* Sr4ScV3O12 (I4/mmm): r²SCAN+U principal component of the electric field gradient at the strontium site 1.25 ×10²¹ V/m², quadrupole asymmetry parameter for strontium 0.86, Sr quadrupolar coupling magnitude 9.25 MHz, highest zero-field quadrupole resonance frequency of the Sr nuclei 1.45 MHz, principal component of the electric field gradient at the scandium site 0.20 ×10²¹ V/m², quadrupole asymmetry parameter for scandium 0.00
* AsLi₂Rb (Pmmn): HSE06 hybrid DFT theoretical smallest direct gap 1.31 eV, theoretical energy gap including spin-orbit interaction 1.30 eV
* AgAl2O2(PO4) (C2/c): r2SCAN meta-GGA Ag 4d PDOS per atom integrated over occupied states 9.9, centre of gravity of the occupied Ag 4d states with respect to the top of the valence band -1.17 eV, Al 3p PDOS per atom integrated over occupied states 0.7, centre of gravity of the occupied Al 3p states with respect to the top of the valence band -4.71 eV, P 3p PDOS per atom integrated over occupied states 1.1, centre of gravity of the occupied P 3p states with respect to the top of the valence band -6.51 eV
* CuGaNiZn (F4̄3m): r2SCAN meta-GGA (remark: metallic, and in good metals electrons carry most of the heat) K/G 3.42, v_l 4.95 km/s, shear wave velocity 2.27 km/s, average acoustic velocity 2.56 km/s, θ_D 331 K, lower limit of lattice thermal conductivity 1.0 W m⁻¹ K⁻¹
* MgO₉Os₂Sr₃ (P3̄m1): r2SCAN meta-GGA average net Bader charge per Sr atom 1.64 e, average net Bader charge per Mg atom 1.77 e, average net Bader charge per Os atom 2.32 e, average net Bader charge per O atom -1.26 e
* Al₃AuZr₁₂ (P4/mmm): r2SCAN meta-GGA ρλ product along the least favorable axis 19.3 ×10⁻¹⁶ Ω m²
* Ag₃Pd₂ (P2₁/m): r2SCAN meta-GGA mean atoms-in-molecules (AIM) basin volume for Pd 16.7 Å3, mean atoms-in-molecules (AIM) basin volume for Ag 16.4 Å3
* Rb2Ba3Cu2Sb2S10 (C2/m): r²SCAN+rVV10 Sb 5s PDOS per atom integrated over occupied states 1.7, centre of gravity of the occupied Sb 5s states with respect to the top of the valence band -9.19 eV, Sb 5p PDOS per atom integrated over occupied states 2.7, S 3p PDOS per atom integrated over occupied states 4.9, centre of gravity of the occupied S 3p states with respect to the top of the valence band -2.91 eV